## CuAgBaSiSe4 (space group No. 82), (211) face
r²SCAN+rVV10 results
surface energy: 0.5 J/m²

## Ta12B2N5 (space group No. 8), (010) face
DFT-r2SCAN results
surface energy: 3.1 J/m²

## Tl2In2Se3 (space group P21/c), (112) surface
r²SCAN+rVV10 results
surface energy: 0.5 J/m²

## Ag2NO3F (space group No. 187), (10-10) face
DFT-r2SCAN results
surface energy: 0.0 J/m²